Computed values

Q: What does DFT-HSE06 give for monoclinic CrMoN2 (Cm) (using the CrNbN2 cell parameters)?
A: The net spin moment is 0.00 Bohr magnetons per atom.

Q: What does GW (G₀W₀@PBEsol) give for rhombohedral S (R-3) (-2.25% biaxial strain parallel to (11-20), zero out-of-plane strain)?
A: The calculated lowest direct band-gap energy E_dir is 3.754 eV and the median optical transition energy E_med is 7.632 eV.

Task: estimate the DFT-PBEsol result for a sheet of ScSbSe3 (-0.8% in-plane biaxial strain) (remark: without LO-TO splitting).
Answer: highest phonon wavenumber at q = 0 (without LO–TO splitting) 281 cm-1

Q: What does DFT-PBEsol give for cubic Sr2FeZnO6 (Fm-3m) (at a pressure of 6 GPa)?
A: The net spin moment is 0.40 Bohr magnetons per atom.

Q: What does DFT (LDA) give for tetragonal TiNbN2 (P4/mmm) (ε_biax = +1.6% in the (001) plane)?
A: The V/N is 10.1 Å3/atom.

Task: estimate the DFT-PBEsol result for orthorhombic InGa3Al2N6 (C222) (ε_biax = -1% in the (001) plane).
Answer: lowest zone-centre optic mode frequency (negative when imaginary) 145.7 cm-1, mean electronic dielectric constant ε_∞ 5.766 and zero-frequency electronic refractive index (directional average) 2.401

Q: What does DFT-HSE06 give for Pb2Nb2O7 (C2/m)?
A: The ΔE_f is -2.22 eV per atom.

Task: estimate the DFT-r2SCAN result for monoclinic InAl2P3 (C2/m) (remark: doubtful).
Answer: hole conductivity effective mass (directional harmonic mean) 0.361 mₑ

Q: What does DFT-r2SCAN give for tetragonal CuGe4Se3Te2 (I4mm)?
A: The V/N is 23.2 Å3/atom.

Q: What does DFT-PBEsol give for rhombohedral Fe7Cr6 (R-3m) (ε_biax = +1% in the (0001) plane) (remark: doubtful)?
A: The calculated band-gap energy is 0.00 eV.

Q: What does DFT-PBEsol give for tetragonal Cr3Al4 (I4/mmm) (ε_biax = -0.8% in the (001) plane)?
A: The net spin moment is 0.27 Bohr magnetons per atom.

Q: What does PET-OMat-S (machine-learned potential) give for Y2SnTe4 (Cm)?
A: The V/N is 35.5 Å3/atom.